DFT results

Compound, Space group, Theory, Result
C2H8N10O4, P21/c, r2SCAN+rVV10, nearest neighbours (H–O) 1.01 Å; nearest neighbours (H–N) 1.03 Å; nearest neighbours (N–N) 1.31 Å; nearest neighbours (O–N) 1.31 Å; nearest neighbours (C–N) 1.33 Å
YIrBi, P-62m, DFT-r2SCAN, mean Bader basin volume (Y) 15.2 Å³; mean Bader basin volume (Ir) 26.8 Å³; mean Bader basin volume (Bi) 25.2 Å³
intermetallic Ca2Pd2Zn15, "R-3m, #166", DFT-r2SCAN, "electrons per atom (filled shells, Pd 4d) 9.6; band centre from the Fermi level (filled shells, Pd 4d) -3.09 eV; electrons per atom (filled shells, Zn 3d) 10; band centre from the Fermi level (filled shells, Zn 3d) -7.72 eV"
ZrMnP (zirconium manganese phosphide), "Pnma, #62", DFT-r2SCAN, states at the Fermi level 0.27 per eV per atom